With r²SCAN, we obtain for a Zn atom (bonded to 5 O at 2.04 to 2.12 Å) in amorphous Ga-Zn oxide (Ga:Zn = 1:5) (defect-free, quenched sample 5) (remark: such values missed their lab check; a learned potential made the glass) a ⁶⁷Zn quadrupole coupling C_Q (eQV_zz/h) of 11.8 MHz and a quadrupolar asymmetry of 0.68.
Calculations on a Zn atom (bonded to 4 O; 3.81 Å from the defect) at an O vacancy (charge +2; the missing O was bonded to 2 Ga and 1 Zn; nearest metals Zn at 1.5 Å, Ga at 2.1 Å, Ga at 2.9 Å, Zn at 3.1 Å and Ga at 3.3 Å) in amorphous Ga-Zn oxide (Ga:Zn = 1:1) with HSE06 on r2SCAN geometries (remark: such values missed their lab check; a learned potential made the glass; includes a lasting rearrangement of the glass) yield a ⁶⁷Zn quadrupole coupling C_Q (eQV_zz/h) of 31.0 MHz.